Calculated properties

When ordered AuIn<sub>0.5</sub>Ga<sub>1.5</sub> (P-4m2, #115) is calculated with DFT (r2SCAN), the ω<sub>p</sub> is 7.30 eV, the root-mean-square Fermi velocity is 11.8 ×10⁵ m/s, the product of electrical resistivity ρ and carrier mean free path λ is 11.4 ×10⁻¹⁶ Ω m², the plasma frequency along the direction where it is lowest is 7.26 eV, the maximum plasma frequency is 7.32 eV and the ρ × λ (best axis) is 11.3 ×10⁻¹⁶ Ω m².
We ran DFT (r2SCAN) on Pd3Zn3Al2 (P-62m) and found that its ω<sub>p</sub> is 5.69 eV, its root-mean-square Fermi velocity is 8.80 ×10⁵ m/s, its product of electrical resistivity ρ and carrier mean free path λ is 13.9 ×10⁻¹⁶ Ω m², its plasma frequency along the direction where it is lowest is 5.58 eV, its maximum plasma frequency is 5.91 eV and its ρ × λ (best axis) is 11.3 ×10⁻¹⁶ Ω m².
When Ca<sub>3</sub>Cu<sub>6</sub>Ga<sub>5</sub> intermetallic (Immm, #71) is calculated with DFT (r2SCAN), the ω<sub>p</sub> is 4.45 eV, the root-mean-square Fermi velocity is 5.77 ×10⁵ m/s, the product of electrical resistivity ρ and carrier mean free path λ is 15.2 ×10⁻¹⁶ Ω m², the plasma frequency along the direction where it is lowest is 4.15 eV, the maximum plasma frequency is 4.84 eV and the ρ × λ (best axis) is 12.7 ×10⁻¹⁶ Ω m².
We ran DFT (r2SCAN) on YCrFe<sub>11</sub> intermetallic (Imm2, #44) and found that its ω<sub>p</sub> is 3.14 eV, its root-mean-square Fermi velocity is 3.44 ×10⁵ m/s, its product of electrical resistivity ρ and carrier mean free path λ is 21.0 ×10⁻¹⁶ Ω m², its plasma frequency along the direction where it is lowest is 2.85 eV, its maximum plasma frequency is 3.39 eV and its ρ × λ (best axis) is 18.9 ×10⁻¹⁶ Ω m².
When Sr<sub>2</sub>Ir<sub>3</sub>ZnGa<sub>4</sub> intermetallic (P-4m2, #115) is calculated with DFT (r2SCAN), the ω<sub>p</sub> is 4.13 eV, the root-mean-square Fermi velocity is 5.31 ×10⁵ m/s, the product of electrical resistivity ρ and carrier mean free path λ is 15.6 ×10⁻¹⁶ Ω m², the plasma frequency along the direction where it is lowest is 3.22 eV, the maximum plasma frequency is 4.52 eV and the ρ × λ (best axis) is 12.9 ×10⁻¹⁶ Ω m².
We ran DFT (r2SCAN) on CuAu2Zn (P4/mmm) and found that its ω<sub>p</sub> is 8.96 eV, its root-mean-square Fermi velocity is 13.2 ×10⁵ m/s, its product of electrical resistivity ρ and carrier mean free path λ is 8.19 ×10⁻¹⁶ Ω m², its plasma frequency along the direction where it is lowest is 8.92 eV, its maximum plasma frequency is 9.05 eV and its ρ × λ (best axis) is 8.14 ×10⁻¹⁶ Ω m².
When La<sub>2</sub>Pd<sub>3</sub>AlGe<sub>4</sub> (lanthanum palladium aluminum germanide) (P-4m2, #115) is calculated with DFT (r2SCAN), the ω<sub>p</sub> is 4.37 eV, the root-mean-square Fermi velocity is 6.42 ×10⁵ m/s, the product of electrical resistivity ρ and carrier mean free path λ is 17.3 ×10⁻¹⁶ Ω m², the plasma frequency along the direction where it is lowest is 2.60 eV, the maximum plasma frequency is 5.03 eV and the ρ × λ (best axis) is 13.5 ×10⁻¹⁶ Ω m².
We ran DFT (r2SCAN) on Hf<sub>2</sub>Zr<sub>6</sub>Fe intermetallic (P-62m, #189) and found that its ω<sub>p</sub> is 3.14 eV, its root-mean-square Fermi velocity is 2.61 ×10⁵ m/s, its product of electrical resistivity ρ and carrier mean free path λ is 14.4 ×10⁻¹⁶ Ω m², its plasma frequency along the direction where it is lowest is 1.45 eV, its maximum plasma frequency is 5.04 eV and its ρ × λ (best axis) is 5.99 ×10⁻¹⁶ Ω m².
When Cu<sub>2</sub>Si<sub>2</sub>AsP<sub>3</sub> (C2, #5) is calculated with DFT (r2SCAN), the ω<sub>p</sub> is 3.57 eV, the root-mean-square Fermi velocity is 4.19 ×10⁵ m/s, the product of electrical resistivity ρ and carrier mean free path λ is 17.8 ×10⁻¹⁶ Ω m², the plasma frequency along the direction where it is lowest is 3.47 eV, the maximum plasma frequency is 3.69 eV and the ρ × λ (best axis) is 16.1 ×10⁻¹⁶ Ω m².
We ran DFT (r2SCAN) on CmFePO (P4/nmm, #129) and found that its ω<sub>p</sub> is 0.47 eV, its root-mean-square Fermi velocity is 2.20 ×10⁵ m/s, its product of electrical resistivity ρ and carrier mean free path λ is 564 ×10⁻¹⁶ Ω m², its plasma frequency along the direction where it is lowest is 0.08 eV, its maximum plasma frequency is 0.57 eV and its ρ × λ (best axis) is 383 ×10⁻¹⁶ Ω m².
When BaNi5Si3 (Cmcm) is calculated with DFT (r2SCAN), the ω<sub>p</sub> is 2.81 eV, the root-mean-square Fermi velocity is 3.05 ×10⁵ m/s, the product of electrical resistivity ρ and carrier mean free path λ is 20.4 ×10⁻¹⁶ Ω m², the plasma frequency along the direction where it is lowest is 2.47 eV, the maximum plasma frequency is 3.33 eV and the ρ × λ (best axis) is 14.8 ×10⁻¹⁶ Ω m².
We ran DFT (r2SCAN) on Mg<sub>2</sub>ZrSn intermetallic (P4/mmm, #123) and found that its ω<sub>p</sub> is 3.99 eV, its root-mean-square Fermi velocity is 5.92 ×10⁵ m/s, its product of electrical resistivity ρ and carrier mean free path λ is 20.1 ×10⁻¹⁶ Ω m², its plasma frequency along the direction where it is lowest is 3.54 eV, its maximum plasma frequency is 4.20 eV and its ρ × λ (best axis) is 18.3 ×10⁻¹⁶ Ω m².